Calculated properties

Calculations on trigonal Cl6CsFeMn in P-31c with SOGGA (remark: not the ground state; doubtful: it includes the strain energy of another functional's geometry) yield a formation energy of -1.12 eV/atom. Calculations on LiNbRuSi in F-43m with GAM yield a formation energy of -0.44 eV/atom. Calculations on trigonal Au2CaSi2Sr in P-3m1 with OFR2 yield a formation energy of -0.67 eV/atom. With optPBE-vdW, we obtain for trigonal S7SnY4 in P-3m1 a formation energy of -1.94 eV/atom. With r2SCAN, we obtain for monoclinic AgAu8Si2 in C2/m (remark: doubtful: it includes the strain energy of another functional's geometry) a formation energy of 0.08 eV/atom. With r²SCAN+rVV10, we obtain for Ga2PN in Amm2 a formation energy of -0.05 eV/atom. With HSE06, we obtain for tetragonal Au4Ga in I-42m (remark: doubtful: it includes the strain energy of another functional's geometry) a formation energy of 0.01 eV/atom. With LDA, we obtain for IrCuZnGa in I-4m2 (remark: doubtful: it includes the strain energy of another functional's geometry) a formation energy of -0.26 eV/atom. With MACE-MPA-0 (machine-learned potential), we obtain for tetragonal HfIn5Rh in P4/mmm a formation energy of -0.22 eV/atom. Calculations on NbTi2O6 in P312 with r2SCAN yield a formation energy of -3.10 eV/atom. Calculations on monoclinic KS3 in C2 with LDA (remark: doubtful: it includes the strain energy of another functional's geometry) yield a formation energy of -0.59 eV/atom. Calculations on orthorhombic S2Sb2Se in Pnnm with LDA (remark: doubtful: it includes the strain energy of another functional's geometry) yield a formation energy of -0.25 eV/atom. Calculations on tetragonal Pt5W in P4/mmm with MACE-MPA-0 (machine-learned potential) yield a formation energy of -0.16 eV/atom. With r2SCAN, we obtain for rhombohedral Co3CuTaTi in R3m a formation energy of -0.04 eV/atom. Calculations on triclinic HKO3Te in P-1 with TM (remark: doubtful: it includes the strain energy of another functional's geometry) yield a formation energy of -1.35 eV/atom. With RPA@PBEsol, we obtain for NbAl3 in Pm-3m (remark: doubtful: it includes the strain energy of another functional's geometry) a formation energy of -0.27 eV/atom. Experimentally, NbAl3 (I4/mmm) has a formation enthalpy of -28.4 kcal/mol (298 K). Calculations on monoclinic AgO5Se2 in C2/c with rev-vdW-DF2 yield a formation energy of -0.70 eV/atom. Calculations on In2PdAu3Sn3 in P3m1 with HSE06 yield a formation energy of -0.20 eV/atom. With MACE-MPA-0 (machine-learned potential), we obtain for monoclinic Ag3Pd5 in C2/m (C2/m atomic arrangement with 46% mixed pairs) a formation energy of -0.03 eV/atom. With OFR2, we obtain for orthorhombic RhTe3Y4 in Cmmm (remark: doubtful: it includes the strain energy of another functional's geometry) a formation energy of -1.28 eV/atom. With WC, we obtain for SrCa4Ag5 in P4/mmm a formation energy of -0.29 eV/atom. Calculations on tetragonal CoIrSi in P4/nmm with MACE-MPA-0 (machine-learned potential) yield a formation energy of -0.44 eV/atom. Calculations on monoclinic S3Sc2Se3Zr2 in Pm with BEEF-vdW yield a formation energy of -1.62 eV/atom. With rev-vdW-DF2, we obtain for rhombohedral Ca2Cl6Mn in R-3 a formation energy of -2.10 eV/atom.